Simulation summary

| Compound | Symmetry | Theory | Volume [Å³ per atom] |
|---|---|---|---|
| orthorhombic GeSiC | Imm2 | PBEsol | 14.2 |